GGA-PBEsol run on HfSTe, nanosheet, in-plane strain: +0.5%, biaxial finished: lowest optical phonon at the zone centre (negative if imaginary) = 90.12 cm⁻¹
GGA-PBEsol run on ordered Mg0.125Hg0.375Zn0.5S (Pm, No. 6) finished: electron effective mass = 0.11 electron masses
GGA-PBEsol run on Co5W (Pmmm, No. 47) finished: density of states within about 0.2 eV of the Fermi level = 1.171 states/eV per atom, spin polarisation near the Fermi level = -43.62 %, largest spin moment on one atom = 1.511 μB
PW91 run on ordered BaZr0.5Ti0.5O3 (Pmm2, No. 25) (remark: doubtful) finished: hole mass (harmonic mean over directions) = 1.267 m_e
r²SCAN run on WMoS3O (Imm2) finished: volume = 17 Å³ per atom
r2SCAN+rVV10 run on ordered Zr0.5Ti0.5Si (Pmmm, No. 47), P = 16 GPa finished: density of states within about 0.2 eV of the Fermi level = 0.426 states/eV per atom, mean Fermi velocity = 5.838 10⁵ m/s
GGA-PBEsol run on InTeTh (P4/nmm, No. 129) (remark: without LO-TO splitting) finished: highest zone-center phonon = 153 cm⁻¹
GGA-PBE run on Ge2Sn (I-4m2, No. 119) finished: volume = 28 Å³ per atom
HSE06@PBE run on ordered Sn0.75Ge0.25O2 (Cmmm, No. 65), ε = +2% along [010], all other strain components zero finished: computed band gap = 2.5 eV
GFN1-xTB (tight binding) run on ordered Sn0.5Ge0.25Si0.25 (Pmm2, No. 25), +2% equibiaxial strain in (001) finished: energy relative to the unstrained cell = 4.983 meV/atom, mean in-plane stress, positive in tension = 1.418 GPa
GFN1-xTB (tight binding) run on SnGe3 (R3m), -0.5% biaxial strain in the (0001) plane finished: volume = 26 Å³ per atom
PET-OMat-S+D3(BJ) (machine-learned potential) run on MoSTe (R3m, No. 160), +1% uniaxial strain parallel to [1-100] finished: lowest optical phonon at the zone centre (negative if imaginary) = 160.7 cm⁻¹